Calculated properties

[DFT-PBEsol] La2Mg7Cd in C222: mean nearest-neighbour (NN) distance of magnesium for a coordination number of 5 = 2.960 angstrom